{"formula": "AlH(CH₃)I on Al-terminated gamma-TiAl(110)", "xc": "rev-vdW-DF2", "remark": "this method missed its lab check; some starts fell apart, so it may be short-lived", "Ead (negative = bound) [eV]": -1.90, "formation energy w.r.t. Al(s) + CH₄(g) + HI(g) + H₂(g) [eV]": -1.80}
{"formula": "InGaZnO₄ quenched into the amorphous state at 3 K ps⁻¹", "case": "Ga atom (bonded to 4 O; 3.39 Å from the defect) at an O vacancy holding one H (charge -1; as H on metal; the missing O was bonded to 1 In, 1 Ga and 2 Zn; nearest metals Ga at 1.2 Å, Ga at 1.7 Å, Ga at 2.8 Å, Zn at 3.0 Å and In at 3.3 Å)", "xc": "HSE06 on r2SCAN geometries", "remark": "such values missed their lab check; a learned potential made the glass; it may ionize in a larger cell; metals trap two of the electrons, and in HSE06 such forms are almost never as stable as charge +1", "⁷¹Ga QCC (C_Q) [MHz]": -11.2}